Simulation summary

formula & space group & system & functional & remark & net spin moment [μB per atom] \\
\hline
Sn$_2$V$_2$CGe$_3$ & #25 & - & r²SCAN & doubtful: it relaxed to a cell whose proportions differ from the given one's by over 8% & 0.47 \\
ZnMnSn & #129 & - & PBEsol+SOC & not the ground state & 0.95 \\
Cr$_2$AlGaS$_6$ & #8 & - & r²SCAN+rVV10 & - & 0.60 \\
NiZrO$_3$ & #148 & (10$\bar{1}$0) in-plane biaxial strain of +1.5% & PBEsol & - & 0.40 \\